Simulation summary

LiHfNO (space group Pmmn, no. 59) by GW (G0W0@HSE06) → theoretical E_gap 3.51 eV
hexagonal Mn3Ge (space group P63/mmc, no. 194), -1.5% uniaxial strain along [0001] by BLYP → net magnetization 1.56 μ_B/atom; vs observed: unstrained Mn3Ge (D0_22, I4/mmm): saturation moment per atom = 0.23 μB (298 K, composition Mn3.4Ge)
NbW2Mo9 (space group Immm, no. 71), -0.75% biaxial strain in the (010) plane by DFT-PBEsol → frequency of the lowest Γ-point optical mode (negative values denote imaginary frequencies) 138.4 cm^-1
epsilon-Fe by DFT-r2SCAN (remark: without LO-TO splitting) → highest optical phonon frequency at Γ 338 cm^-1
WTi2TaC4 (space group R3m, no. 160) by MACE-MPA-0 (machine-learned potential) → single-crystal elastic constant C44 221.9 GPa, Poisson's ratio from the Hill-averaged bulk and shear moduli 0.251, polycrystalline longitudinal sound velocity 7.555 km/s, S-wave velocity of the polycrystalline material 4.358 km/s, elastic Debye temperature θD 658.3 K
Sn6SiC (space group P3m1, no. 156) by optB88-vdW → formation energy 0.52 eV atom⁻¹
Au3Cu2 (space group C2/m, no. 12) by DFT-HSE06 → theoretical E_gap 0.00 eV
VMn3Ge2C2 (space group P3m1) by DFT-PBEsol → density of electronic states g(E) within roughly 0.2 eV on either side of the Fermi level 0.614 states/eV per atom, spin polarisation in the vicinity of the Fermi level -18.34 %, isotropic shear modulus μ (Hill approximation) 98.61 GPa, Hill-averaged Young's modulus 252.8 GPa, single-crystal elastic constant C11 296.2 GPa, single-crystal elastic constant C12 120.6 GPa
ordered Hg0.4Zn0.6Se0.8Te0.2 (space group R3m, no. 160), at 2 GPa by DFT-r2SCAN (remark: without LO-TO splitting) → highest optical phonon frequency at Γ 240 cm^-1
BaPbCl4 (space group P4/mmm, no. 123) by rSCAN → directionally averaged hole effective mass (harmonic mean) 1.469 m₀
Co3Cu2Ge (space group Cmmm, no. 65) by DFT-PBEsol (remark: without LO-TO splitting) → highest optical phonon frequency at Γ 291 cm^-1
AuCoO2 (space group R-3m, no. 166) by PET-OMAD-S (machine-learned potential) (remark: without LO-TO splitting) → highest optical phonon frequency at Γ 635 cm^-1
ordered Cs0.5K0.5H (space group R3m, no. 160) by mBEEF → directionally averaged hole effective mass (harmonic mean) 1.178 m₀
ordered Sc0.5Al0.5N (space group P-3m1, no. 164) by PET-OMAD-S (machine-learned potential) → V/N 9.7 Å3/atom
Zr3Ta2Al (space group Cmmm, no. 65) by MS-PBEl (remark: doubtful: the cell and its end members may not have kept one structure) → ΔE_mix vs. Cmmm Ta5Al and Cmmm Zr5Al 99.52 meV/atom
ordered CuSn0.5Ge0.5O3 (space group Pmm2, no. 25) by MS0 (remark: not the ground state) → net magnetization 0.20 μ_B/atom
In4NSb3 (space group Pmm2) by HSEsol → theoretical E_gap 0.00 eV
TiTaRuAl3 (space group Amm2, no. 38) by r2SCAN+D3(BJ)-ATM → V/N 15.2 Å3/atom
HfSnSe4 (space group C2/m, no. 12) by rVV10 → density of electronic states g(E) within roughly 0.2 eV on either side of the Fermi level 0.316 states/eV per atom
ScHAt2 (space group P63/mmc, no. 194) by r2SCAN+D3(BJ) → formation energy -1.13 eV atom⁻¹
CaIn2SiGe (space group C2/m, no. 12) by DFT-PBEsol → density of electronic states g(E) within roughly 0.2 eV on either side of the Fermi level 0.150 states/eV per atom
L10-ordered IrMn by vdW-DF-C09 → net magnetization 0.00 μ_B/atom
ordered Ca2NBr0.5I0.5 (space group R-3m, no. 166) by BEEF-vdW → theoretical minimum direct band gap 2.557 eV
Nb2RuCu (space group P4/mmm) by r2SCAN+rVV10 → V/N 15.0 Å3/atom